Computed values

## S4Se2Zr3 (space group P-1, triclinic), sheet, number of layers: 1
HSE06@PBE results
computed energy band gap: 1.92 eV

## AlILiP (space group R3m, rhombohedral)
DFT (LDA) results
lattice parameter a: 4.192 Å
lattice parameter c: 19.44 Å
theoretical density: 3.230 g/cm^3
average nearest-neighbor distance ⟨dNN⟩: 2.392 Å
shortest interatomic distance d_min: 2.139 Å

## GaS, point defect As_S in a sheet, +1.2% in-plane biaxial strain, 5.56% As doping
AM05 results
CBM depth below vacuum: 5.47 eV

## CsLaSi4 (110) (space group C222_1, orthorhombic), 6.7 Å thin film
RPBE+D3+SOC results
remark: doubtful: it includes the strain energy of another functional's geometry
surface energy per unit area: 0.18 J/m2

## Ba2O6TiZr (space group Fm-3m, cubic), point defect Bi_Zr, 1 out of 4
DFT (r2SCAN) results
remark: doubtful
total spin moment ms of the cell: 0.407 Bohr magnetons
largest on-site spin moment: 0.084 Bohr magnetons

## Mo3S4Se2 (space group Cm)
r2SCAN+D3(BJ)-ATM results
directional harmonic mean hole mass ⟨1/mh*⟩⁻¹: 0.726 m₀

## B2CSe, sheet
HSE06@PBE results
remark: doubtful
CBM depth below vacuum: 2.78 eV

## α-cristobalite O2Si (001) (space group P4_32_12, tetragonal), 15.5 Å thin film
PBE+D3 results
CBM depth below vacuum: 3.96 eV
experiment: O2Si (amorphous): electron affinity 0.9 eV (300 K, approximate)